With r2SCAN, we obtain for Sn2TlTe3 (space group Immm, no. 71) an average volume per atom of 32.6 A^3/atom.
In the lab, MgS (cubic, Fm-3m) shows a density of 2.68 g/cm³ (theoretical density). Calculations on B4 magnesium monosulfide (NSP calculation) with HSE06+D3 yield a calculated minimum direct band gap of 4.72 eV and a density ρ of 2.14 g/cm3.
With r2SCAN+rVV10, we obtain for CuNiS2 (space group Cmc21) an average volume per atom of 16.1 A^3/atom.
With r2SCAN, we obtain for Sn2Fe5B (space group I4/mcm, no. 140) a density ρ of 7.97 g/cm3, an energy relative to the most stable decomposition products of 276 meV/atom, a cohesive energy E_c of 4.32 eV atom⁻¹ and an electronic DOS g(E_F) of 0.51 per eV per atom.
With r2SCAN+rVV10, we obtain for the (100) surface of CuInSiSe4 (space group I-4) a surface energy γ of 0.55 J m-2.
With r2SCAN, we obtain for Ga2ZrLi (space group P4/mmm, no. 123) a density ρ of 5.91 g/cm3, an energy relative to the most stable decomposition products of 31 meV/atom, a cohesive energy E_c of 3.76 eV atom⁻¹ and an electronic DOS g(E_F) of 0.25 per eV per atom.
Calculations on gadolinium orthoborate (GdBO3) (space group C2/c, no. 15) (ion: O, by: vacancy, directions: 1) with a search for hops corrected in HSE06 (with a learned potential, which alone relaxed some or all structures) (remark: here with no correction for the supercell's size) yield an E_m(V_O) along the lowest-barrier path (HSE06) of 2.08 eV.
Calculations on CrMn7Ba16O32 (space group C2/m, no. 12) with r2SCANh yield a calculated E_gap of 1.47 eV.
Calculations on SnMg15Se8S8 (space group Fmm2, no. 42) with r2SCANh yield a ΔH_f of -1.48 eV atom⁻¹.
Calculations on an Ag_{i} center in HgMgSeS (space group R3m, no. 160) with r2SCAN+rVV10 yield a relaxation volume Ω_rel of an interstitial silver atom of 21.0 Å³ and a Δμ_tot of the cell upon incorporation of a single Ag atom of 0.00 μB.
Calculations on the Ga4Co3Mn (112) surface (space group P4/mmm, no. 123) with r2SCAN yield a r2SCAN-calculated energy of nondissociative adsorption of NH3 of -0.74 eV.
Calculations on BT4 (BaTi4O9) (space group Pmmn, no. 59) with HSE06 yield an average volume per atom of 12.4 A^3/atom.